First-principles data

GGA-PBEsol run on CeLaTe6, free-standing 2D crystal, -0.5% in-plane biaxial strain finished: vacuum work function = 4.7 eV